First-principles data

tetragonal HfIr$_4$Al$_3$ (space group P4/mmm) was studied in MS-B86bl, where its E$_{form}$ equals -0.98 eV per atom.
Within r2SCAN+SOC, YPt3Ge (space group P4mm) is found to have an E$_{form}$ of -0.95 eV per atom.
orthorhombic ZrPdPt$_7$ (space group Fmm2) was studied in DFT (LDA) (remark: doubtful: it includes the strain energy of another functional's geometry), where its E$_{form}$ equals -0.51 eV per atom.
Within optB88-vdW, rhombohedral Hf$_2$CSe (space group R3m) is found to have an E$_{form}$ of -1.24 eV per atom.
Within DFT-HSE06, trigonal SrLaCu$_2$As$_2$ (space group P-3m1) (remark: doubtful: it includes the strain energy of another functional's geometry) is found to have an E$_{form}$ of -1.01 eV per atom.
Within DFT-HSE06, tetragonal AuAgBi$_4$ (space group P4/mmm) is found to have an E$_{form}$ of 0.04 eV per atom.
TiAu4Al (space group Cmmm) was studied in DFT-HSE06, where its E$_{form}$ equals -0.42 eV per atom.
Within optB88-vdW, tetragonal CaWS$_4$ (space group I4$_1$/a) is found to have an E$_{form}$ of -1.23 eV per atom.
Within PET-MAD-S 1.6 (machine-learned potential), orthorhombic Na$_2$Ag$_2$TiS$_4$ (space group C222) is found to have an E$_{form}$ of -1.01 eV per atom.
rhombohedral Mg$_3$AlGaO$_6$ (space group R3m) was studied in DFT-HSE06 (remark: doubtful: it includes the strain energy of another functional's geometry), where its E$_{form}$ equals -2.59 eV per atom.
Rb4Na2AsP (space group P-6m2) was studied in PBEsol+D3(BJ) (remark: doubtful: it includes the strain energy of another functional's geometry), where its E$_{form}$ equals -0.41 eV per atom.
YZrSnC (space group P63mc) was studied in TPSS, where its E$_{form}$ equals -0.83 eV per atom.
Within DFT (LDA), tetragonal ZnInAlS$_4$ (space group I-4) (remark: doubtful: it includes the strain energy of another functional's geometry) is found to have an E$_{form}$ of -0.90 eV per atom.
orthorhombic LiNaNb$_2$S$_6$ (space group Pmm2) was studied in DFT (LDA) (remark: doubtful: it includes the strain energy of another functional's geometry), where its E$_{form}$ equals -0.95 eV per atom.
hexagonal TiPt$_2$Ga (space group P6$_3$/mmc) was studied in r2SCAN+SOC, where its E$_{form}$ equals -0.88 eV per atom.
Within DFT-PBEsol, hexagonal TaMoSi (space group P-62m) is found to have an E$_{form}$ of -0.58 eV per atom.
Within SevenNet-l3i5 (machine-learned potential), rhombohedral CaScSe$_2$ (space group R-3m) is found to have an E$_{form}$ of -1.77 eV per atom.
Within r2SCAN+SOC, tetragonal MoZn$_2$Al (space group P4/mmm) is found to have an E$_{form}$ of -0.11 eV per atom.
Within DFT-r2SCAN, tetragonal La$_5$AuS$_8$ (space group I-4) is found to have an E$_{form}$ of -2.19 eV per atom.
Within DFT-r2SCAN, orthorhombic Sc$_2$TaRu$_3$Si$_3$ (space group Amm2) is found to have an E$_{form}$ of -0.89 eV per atom.
Within SCAN, monoclinic KNa$_2$TlBr$_4$ (space group P2/m) (remark: doubtful: it includes the strain energy of another functional's geometry) is found to have an E$_{form}$ of -1.70 eV per atom.
tetragonal Na$_2$ZnSiS$_4$ (space group I-4) was studied in r2SCAN+D3(BJ)-ATM (remark: doubtful: it includes the strain energy of another functional's geometry), where its E$_{form}$ equals -1.18 eV per atom.
Within DFT-PBEsol, orthorhombic V$_2$Al$_3$Zn$_3$ (space group C222) is found to have an E$_{form}$ of -0.08 eV per atom.
Within MS2, tetragonal Zr$_2$MoPd (space group P4/mmm) (remark: doubtful: it includes the strain energy of another functional's geometry) is found to have an E$_{form}$ of -0.41 eV per atom.
Within PET-MAD-S 1.6 (machine-learned potential), Mo6SiAs (space group Pm-3) is found to have an E$_{form}$ of -0.20 eV per atom.
Within PET-OMAD-S+D3(BJ) (machine-learned potential), monoclinic Y$_3$ScS$_6$ (space group Cm) is found to have an E$_{form}$ of -2.14 eV per atom.
Within DFT-PBEsol, Sc2MgS4 (space group R3m) is found to have an E$_{form}$ of -1.67 eV per atom.
Within PET-MAD-S 1.6 (machine-learned potential), orthorhombic Nb$_2$CSi (space group Pmm2) is found to have an E$_{form}$ of -0.28 eV per atom.
monoclinic Mg$_2$La$_2$CuAgP$_4$ (space group Cm) was studied in MACE-MPA-0 (machine-learned potential), where its E$_{form}$ equals -0.91 eV per atom.
Within DFT-r2SCAN, rhombohedral CdZn$_3$SnO$_6$ (space group R3m) is found to have an E$_{form}$ of -1.49 eV per atom.
Within DFT-HSE06, CsKGe2F6 (space group Pm) is found to have an E$_{form}$ of -2.53 eV per atom.
Within RPA@r2SCAN, cubic NaPN$_2$ (space group Fd-3m) is found to have an E$_{form}$ of -0.36 eV per atom.